First-principles data

An atomically thin sheet of Sc₂SeTe₂ (2L, parallel, top-layer Te over bottom-layer Se) was studied in HSE03 (remark: doubtful), where its E_vac − E_CBM equals 4.7 eV.